DFT results

oxygen vacancy near the a-SiO2/a-InGaZnO4 interface (model 2), 1.8 Å into the amorphous SiO2 from interface 1, total charge +1, reaction: among the atoms of Si-H-Si, a step that breaks In-O, In-O, Zn-O, O-Si and Si-H and forms In-O, In-O, Si-Si and O-H by HSE06 + transition-state theory with a kT/h prefactor (remark: one path at one site in one model; a more direct path may be much lower; more than one step, with one saddle converged; not checked against measurements) => log10 of the zero-point-corrected forward rate per second (at 125 °C) -30.2, log10 of the zero-point-corrected forward rate per second (at 400 °C) -12.3
•C≡C3 dangling-bond defect centered on a top-layer Si site near the SiO2/4H-SiC{0001} interface (model 4), 0.9 Å into the 4H-SiC from interface 1, the Si face, (0001), of 4H-SiC against SiO2, total charge 0, reaction: C-H → bare C + H on a nearby anion by r2SCAN + transition-state theory with a kT/h prefactor (remark: one path at one site in one model; the same calculation in HSE06 missed its lab check) => log10 of the zero-point-corrected forward rate per second (at 125 °C) -37.3, log10 of the zero-point-corrected forward rate per second (at 400 °C) -16.5
oxygen vacancy near the a-HfO2/a-InGa3Zn2O8 interface, 6.3 Å into the amorphous InGa3Zn2O8 from interface 1, total charge +1, reaction: H in the O vacancy → the vacancy + H on a nearby anion by HISS + transition-state theory with a kT/h prefactor (remark: one path at one site in one model; not checked against measurements) => log10 of the zero-point-corrected forward rate per second (at 125 °C) -3.4, log10 of the zero-point-corrected forward rate per second (at 400 °C) 3.5
Si dangling bond backed by two O and one Si near the SiO2/Si(110) interface, 1.4 Å into the amorphous SiO2 from interface 1, total charge 0, reaction: Si• + H2 → Si-H + H by LC-ωPBE + transition-state theory with a kT/h prefactor (remark: one path at one site in one model; the released atom ends up bonded, not free; the same calculation in HSE06 missed its lab check) => log10 of the zero-point-corrected forward rate per second (at 125 °C) 4.4, log10 of the zero-point-corrected forward rate per second (at 400 °C) 8.1, log10 of the zero-point-corrected reverse rate per second (at 125 °C) 6.2, log10 of the zero-point-corrected reverse rate per second (at 400 °C) 9.2
non-defect Zn-O bond near the interface of a-In3GaZn2O8 covered by a-HfO2, 0.4 Å into the amorphous HfO2 from interface 2, total charge 0, reaction: Zn-O + H2 → Zn-H + H-O by HISS + transition-state theory with a kT/h prefactor (remark: one path at one site in one model; the bonds that change differ from those named; not checked against measurements) => log10 of the zero-point-corrected forward rate per second (at 125 °C) 0.2, log10 of the zero-point-corrected forward rate per second (at 400 °C) 5.6, log10 of the zero-point-corrected reverse rate per second (at 125 °C) 2.0, log10 of the zero-point-corrected reverse rate per second (at 400 °C) 6.7
a Si dangling bond (backed by three Si) near the interface of Al2O3 on Si(001), 0.9 Å into the Si from interface 1, the upper (001) face of Si against Al2O3, total charge 0, reaction: Si-H → bare Si + H in a nearby bond by HISS + transition-state theory with a kT/h prefactor (remark: one path at one site in one model; the same calculation in HSE06 missed its lab check) => log10 of the zero-point-corrected forward rate per second (at 125 °C) -14.5, log10 of the zero-point-corrected forward rate per second (at 400 °C) -3.1
silicon dangling bond with back bonds to two oxygen atoms and one silicon atom near the interface of SiO2 with Si0.75Ge0.25(110) strained to match the silicon lattice, 1.4 Å into the amorphous SiO2 from interface 1, total charge 0, reaction: Si• + NH3 → Si-NH2 + H by HISS + transition-state theory with a kT/h prefactor (remark: one path at one site in one model; the released atom ends up bonded, not free; an end point may not be fully relaxed; more than one step, with one saddle converged; not checked against measurements) => log10 of the zero-point-corrected forward rate per second (at 125 °C) 11.0, log10 of the zero-point-corrected forward rate per second (at 400 °C) 12.0
DB_Si (Ge2O back-bond configuration) near the Si0.75Ge0.25(001)/SiO2/HfO2 interface (Si0.75Ge0.25 at the in-plane lattice constant of Si), 0.4 Å into the Si0.75Ge0.25 from interface 4, the lower (001) face of Si0.75Ge0.25 against SiO2, total charge 0, reaction: Si-H + H2O → Si-OH + H2 by r2SCAN + transition-state theory with a kT/h prefactor (remark: one path at one site in one model; not checked against measurements) => log10 of the zero-point-corrected forward rate per second (at 125 °C) -15.8, log10 of the zero-point-corrected forward rate per second (at 400 °C) -3.9